crystal, symmetry, case, method, remark, result, measured
rock salt CdS, -, -, PBEsol+D3(BJ)+SOC, doubtful: the gap is so narrow that the bands may be crossed or inverted, calculated bandgap energy 0.10 eV, "CdS (wurtzite, P63mc): band gap 2.45 eV (direct)"
TiCoIrAl, Pmmm, -, DFT-LDA, "doubtful: the run may have ended in a false, metastable or unconverged electronic or spin state", total magnetic moment per atom 0.00 μB/atom, -
ScRhIn5, P4/mmm, -, DFT (PBEsol), without LO-TO splitting, top zone-centre optical mode 207 cm^-1, -
TiCrN, P4/nmm, -, HSE06 hybrid DFT, -, volume 10.1 A^3/atom, -
BeOsSn, I4mm, -, MACE-MPA-0 (machine-learned potential), -, B0 221 GPa, -
VCu, Pm-3m, -, DFT-LDA, without LO-TO splitting, top zone-centre optical mode 198 cm^-1, -
Pb2CdSnSe4, R3m, -0.8% uniaxial strain along [0001], r2SCAN meta-GGA, -, calculated lowest direct bandgap 0.522 eV, -
FePtNi, I4mm, +1.6% biaxial strain in the (110) plane, DFT-LDA, -, calculated bandgap energy 0.00 eV, -